Calculated properties

Task: estimate the HSE06 hybrid DFT result for the (C_O + Ga_Al) complex in corundum (aluminium oxide) (charge 0, spin 1, about C1 symmetry, nucleus: O with 4 Al at 1.86 to 2.06 Å, 2.6 Å from the atom with the most spin).
Answer: principal component of A(¹⁷O) with the smallest absolute value -10.5 MHz, ¹⁷O principal hyperfine coupling constant (middle by magnitude) -10.9 MHz, ¹⁷O A-tensor eigenvalue of largest magnitude -26.5 MHz and A_iso^core(¹⁷O) 4.02 MHz

Q: What does HSE06 hybrid DFT give for the (Nb_Hf + Si_Hf) complex in monoclinic hafnium dioxide (charge -2, spin 1/2, about C1 symmetry, nucleus: O with 1 Si at 1.65 Å, 1 Hf at 2.11 Å and 1 Nb at 2.16 Å, 2.16 Å from the atom with the most spin) (remark: may be spin-contaminated)?
A: The principal component of A(¹⁷O) with the smallest absolute value is 38.5 MHz, the ¹⁷O principal hyperfine coupling constant (middle by magnitude) is 51.0 MHz, the ¹⁷O A-tensor eigenvalue of largest magnitude is 78.1 MHz and the A_iso^core(¹⁷O) is -4.14 MHz.